filled skutterudite EuOs<sub>4</sub>Sb<sub>12</sub> was studied in r²SCAN+rVV10, where its electronic DOS at the Fermi energy equals 0.78 per eV per atom.

Zr<sub>4</sub>InC<sub>2</sub>As (No. 187) was studied in r2SCAN, where its average QTAIM atomic volume of Zr equals 13.8 Å3, its average QTAIM atomic volume of In equals 30.1 Å3, its average QTAIM atomic volume of C equals 15.4 Å3 and its average QTAIM atomic volume of As equals 23.6 Å3.

Within r²SCAN+rVV10, La<sub>7</sub>As<sub>5</sub>Te (No. 63) is found to have a La 5d orbital occupancy per atom of 2.0, a La 4f orbital occupancy per atom of 0.1, a centroid of the occupied La 4f PDOS (E<sub>F</sub> = 0) of -2.10 eV, an As 4s orbital occupancy per atom of 1.5, a centroid of the occupied As 4s PDOS (E<sub>F</sub> = 0) of -10.41 eV and an As 4p orbital occupancy per atom of 3.7.

Within r2SCAN, Sc<sub>4</sub>Ga<sub>3</sub>Si (No. 25) is found to have an elastic tensor component C<sub>11</sub> of 150 GPa, an elastic tensor component C<sub>12</sub> of 70.8 GPa, an elastic tensor component C<sub>13</sub> of 41.8 GPa, an elastic tensor component C<sub>22</sub> of 137 GPa, an elastic tensor component C<sub>23</sub> of 46.6 GPa and an elastic tensor component C<sub>33</sub> of 195 GPa.

PtAu<sub>2</sub>Zn<sub>7</sub> (No. 156) was studied in r2SCAN, where its Im ε<sub>inter</sub> at ħω = 0.5 eV equals 114, its Im ε<sub>inter</sub> at ħω = 0.75 eV equals 66, its Im ε<sub>inter</sub> at ħω = 1 eV equals 50, its Im ε<sub>inter</sub> at ħω = 1.25 eV equals 26, its Im ε<sub>inter</sub> at ħω = 1.5 eV equals 18 and its Im ε<sub>inter</sub> at ħω = 2 eV equals 6.8.

Heusler Ru2NbGa (Fm-3m) was studied in r2SCAN, where its formation energy equals -0.6 eV atom⁻¹.

Sr<sub>3</sub>Pt<sub>8</sub>Sn (No. 160) was studied in r2SCAN, where its electronic DOS at the Fermi energy equals 0.54 per eV per atom.

Within r2SCAN, Sc2Mn2Sn2C (C2/m) is found to have an average QTAIM atomic volume of Sc of 11.4 Å3, an average QTAIM atomic volume of Mn of 14.2 Å3, an average QTAIM atomic volume of Sn of 29.5 Å3 and an average QTAIM atomic volume of C of 14.6 Å3.

VFe<sub>4</sub>Pt (No. 216) was studied in r2SCAN, where its average QTAIM atomic volume of V equals 10.7 Å3, its average QTAIM atomic volume of Fe equals 11.5 Å3 and its average QTAIM atomic volume of Pt equals 20.2 Å3.

Zr4VFe5 (P4/mmm) was studied in r2SCAN, where its V<sub>zz</sub>(V) equals -0.91 ×10²¹ V/m², its EFG asymmetry (V) equals 0.00, its size of the V NMR quadrupolar coupling C<sub>Q</sub> equals 1.14 MHz and its highest pure quadrupole resonance frequency of vanadium equals 0.245 MHz.

TlMnSbS<sub>3</sub> (No. 11) was studied in HSE06, where its calculated E<sub>g</sub> (direct) equals 1.96 eV and its calculated electronic band gap E<sub>g</sub> with SOC included equals 1.85 eV.

Within r2SCAN, Rb<sub>2</sub>MoO<sub>2</sub>F<sub>4</sub> (No. 40) is found to have a formation energy of -2.8 eV atom⁻¹.

Within r2SCAN, Ce<sub>2</sub>SbS<sub>5</sub>Br (No. 14) is found to have a density of states effective mass for electrons of 16 m_e, an effective conduction band density of states (300 K) of 1.6e+21 cm⁻³, an energy of the next same-spin conduction band above the lowest conduction band of 0.00 eV, an energy separation to the opposite-spin conduction band minimum of 0.26 eV, a DOS effective mass m*<sub>DOS</sub> (holes) of 20 m_e and a N<sub>v</sub> at 300 K of 2.2e+21 cm⁻³.

Within r2SCAN, Ba<sub>2</sub>Ag<sub>4</sub>Ga<sub>3</sub>Al (No. 115) is found to have an Im ε<sub>inter</sub> at ħω = 0.5 eV of 83, an Im ε<sub>inter</sub> at ħω = 0.75 eV of 38, an Im ε<sub>inter</sub> at ħω = 1 eV of 31, an Im ε<sub>inter</sub> at ħω = 1.25 eV of 27, an Im ε<sub>inter</sub> at ħω = 1.5 eV of 28 and an Im ε<sub>inter</sub> at ħω = 2 eV of 14.

Within r²SCAN+rVV10, PSe<sub>2</sub> (No. 12) is found to have a P–Se nearest-neighbor distance of 2.27 Å and a shortest Se–Se bond length of 2.37 Å.

Within r2SCAN, Sr<sub>2</sub>AgHg (No. 38) is found to have a V<sub>zz</sub>(Ag) of 5.38 ×10²¹ V/m² and an EFG asymmetry (Ag) of 0.68.